Calculated properties

DD-PBE0 run on amorphous gallium zinc oxide (1:1 Ga:Zn) with one O replaced by Cl, on a threefold O site with Ga (1.84, 1.89 Å) and Zn (1.91 Å) neighbors in the defect-free host, Fermi energy at the conduction band edge, with respect to ½Cl2 and ½O2 (remark: a learned potential made the glass; not checked against measurements; one site in one model; includes a lasting rearrangement of the glass) finished: defect formation energy E^f[X^q] for q = -1 = 1.87 eV
HSE06 (relaxed in HSE06) run on F on O's site in amorphous InGaZnO4 (cooled at 270 K/ps), at an O site originally bonded to Ga at 1.84 Å, Zn at 2.05 Å, In at 2.14 Å, Zn at 2.18 Å (remark: a learned potential made the glass; not checked against measurements; one site in one model) finished: (+/-) defect level below the bottom of the conduction band = -0.76 eV
r2SCAN run on amorphous gallium zinc oxide with an atomic Ga:Zn ratio of 1:5, Zn atom (neighbours O at 1.96, 2.03 and 2.03 Å; H at 1.65 Å; nearest metal Zn at 2.77 Å; 1.65 Å from the defect) at interstitial H (charge -1; as H on metal; nearest metals Zn at 1.6 Å, Zn at 1.8 Å, Zn at 2.6 Å, Ga at 2.9 Å and Zn at 3.2 Å) (remark: not checked against measurements; a learned potential made the glass; usually not the lowest form at this charge; without the cell's charged background, about 0.2 eV higher per unit of positive charge; with the core hole its sign may differ) finished: initial-state Zn 1s binding energy relative to the average for zinc in the defect-free film = 0.58 eV, Zn 1s binding energy shift without final-state effects, relative to the same atom in the absence of the defect = -0.66 eV
HSE06 (partly with r2SCAN force constants) + T-matrix and Boltzmann transport run on 3C-SiC, Mn substituting for C, charge state +2, 3 unpaired electrons, off-site Mn resembling a vacancy-interstitial pair, free-carrier scattering neglected, defect concentration 1 × 10²⁰ cm⁻³ (remark: the same calculation in r2SCAN missed its lab check on dopants that give free carriers; the defect's scattering is probably a little low; leaves out scattering by the defect's spin or reorientation; may not be converged in the phonon mesh; from a small supercell, whose images affect the defect strongly) finished: LTC at 300 K with the defect modelled solely by changes in interatomic force constants = 207 W/(m K)
ωB97M-V//ωB97X-D3(BJ) run on gaseous WHF4, name: tetrafluorohydridotungsten finished: cation relaxation energy (E_relaxed − E_neutral geometry) = -0.67 eV, E(anion//anion) − E(anion//neutral) = -0.72 eV
r2SCAN-D4//ωB97X-D3(BJ) run on gaseous ZnHEt, name: ethylhydridozinc (remark: not checked against measurements) finished: VIE = 9.14 eV, adiabatic IP = 8.60 eV
transition-state theory on optB88-vdW//r2SCAN+rVV10 run on W native oxide, modeled as a-WO3 with 4.1 OH/nm², (dimethylamino)trimethylsilane adsorbed, in-plane cell area 1.46 nm², pressure of the gas 10 Pa (remark: not checked against measurements; one patch of a glass that a learned potential made) finished: base-10 logarithm of the equilibrium fractional coverage of the intact adsorbate at 250 °C, without reactions = -7.0
r2SCAN+rVV10 run on a 6-atom Ag cluster on TiN(111), with a full layer of NH in the places of the next N, unreacted with the surface (remark: this method missed its lab check; a larger cell may hold a lower, longer shape; an idealized termination) finished: energy of the heaped or upright form less the flat-lying form = -0.04 eV
CCSD(T)//ωB97X-D3(BJ) run on gaseous RuOBr, name: bromooxoruthenium (remark: not checked against measurements; a ground state's spin is unsure; lacks the spin-orbit correction) finished: VIE = 9.34 eV
r2SCAN with semicore states run on amorphous 3:1:2 indium-gallium-zinc oxide, Ga atom (bonded to 4 O at 1.85 to 1.88 Å), no defects, quench #1 (remark: such values missed their lab check; a learned potential made the glass) finished: ⁷¹Ga quadrupole coupling C_Q (eQV_zz/h) = 15.5 MHz
optB88-vdW//rev-vdW-DF2 run on the reaction CH2C(CH)C(CH2)O* + O* → CH2C(C)C(CH2)O* + OH* on Ru(10-11) (remark: not checked against measurements) finished: reaction energy at infinite separation of the adsorbed species = 0.19 eV
B2GP-PLYP-D3(BJ)//ωB97X-D3(BJ) run on the gas-phase dissociative ionization e⁻ + Hthd → (CH3)3CC(O)CHC(OH)C(CH2)(CH3)2 + H⁺ + 2 e⁻, parent molecule: 2,2,6,6-tetramethyl-3,5-heptanedione (enol) (remark: this method's mean absolute error is over its lab check's limit) finished: E_th (thermochemical, 0 K) = 17.83 eV
LDA run on zinc blende Al0.67Sc0.33N doped with 2.08% Lu on the cation sites, zero external stress, random alloy modelled by one Al31Sc16LuN48 SQS (remark: not checked against measurements) finished: a lattice parameter = 4.510 angstrom
scalar-relativistic r2SCAN run on pair of neutral Na and Mg atoms in vacuum, minimum-energy electronic state among those found finished: energy of the second-lowest electron configuration found relative to the lowest at r = 1.6 Å = 0.10 eV, energy of the second-lowest electron configuration found relative to the lowest at r = 1.8 Å = 0.03 eV, energy of the second-lowest electron configuration found relative to the lowest at r = 2 Å = 0.18 eV, energy of the second-lowest electron configuration found relative to the lowest at r = 2.2 Å = 0.36 eV, energy of the second-lowest electron configuration found relative to the lowest at r = 2.4 Å = 0.52 eV, energy of the second-lowest electron configuration found relative to the lowest at r = 2.6 Å = 0.68 eV
HSE06-D3(BJ)//r2SCAN+rVV10 run on methylated a-SiO2 (SiOCH model) with 2.8 Si-CH3 and 1.4 OH per nm², inhibitor layer of methanesulfonic acid (bound by MeSO3H + OH* → CH3SO3* + H2O), supercell area of 1.45 nm² (remark: r2SCAN+rVV10 missed its lab check on layers' densities and losses; another form might fill its gaps; one patch of a glass that a learned potential made; the slab may have a lower form) finished: saturation packing density, limited by available sites or by a loss of over 0.5 eV in energy gain relative to the first molecule = 0.7 molecules per nm²
ωB97M-V/SMD//B3LYP-D4 with no outer waters run on aqueous species YF2(H2O)6⁺, DD-8 geometry, singlet finished: intrinsic atomic orbital (IAO) charge of the Y atom = 1.43 e, average IAO charge per F ligand = -0.66 e, mean q_IAO per H₂O ligand = 0.15 e, IAO partial charge of the most positively charged hydrogen atom = 0.430 e